Computed values

crystal; system; functional; remark; result
amorphous In-Ga-Zn-O (In:Ga:Zn = 3:1:1); "O atom (neighbours Zn at 1.89 Å (which has 4 O), In at 2.19 Å (6 O), In at 2.21 Å (5 O), In at 2.27 Å (5 O); 3.0 Å from the defect) at an O vacancy (charge 0; the missing O was bonded to 3 In and 1 Zn; nearest metals In at 2.0 Å, In at 2.1 Å, Zn at 2.5 Å, In at 2.7 Å and Zn at 2.9 Å)"; r2SCAN with half a core hole; "such values missed their lab check; a learned potential made the glass; it may ionize in a larger cell"; "shift in the O K-edge absorption threshold with respect to the same atom without the defect -1.19 eV; E_centroid(with defect) − E_centroid(without defect) for the same atom's O K-edge absorption -0.16 eV"
gaseous Yb2(C5H5)4(NH2)2 in the saturated vapor over solid Yb2(C5H5)4(NH2)2; molecular crystal, space group I222; PBE0-D4//rev-vdW-DF2; "the same calculation in rev-vdW-DF2 missed its lab check on differences between like compounds; melting and decomposition are ignored; this method overstates metal-organics' vapor pressures, on average over tenfold"; mole fraction at T(P_vap = 1 Torr) 1